{"compound": "Sn₂GeSi(010) surface", "space_group": "P2₁/m", "system": "4.3 Å film, hydrogen-capped", "method": "vdW-DF2", "remark": "doubtful: it includes the strain energy of another functional's geometry", "excess energy per unit surface area vs. the bulk and free H₂ molecules [J/m2]": 0.400}
{"compound": "SnSiGe₂(010) surface", "space_group": "Imm2", "system": "13.6 Å film, hydrogen-capped", "method": "hybrid DFT (HSE06)", "remark": "doubtful: it includes the strain energy of another functional's geometry", "excess energy per unit surface area vs. the bulk and free H₂ molecules [J/m2]": 0.301}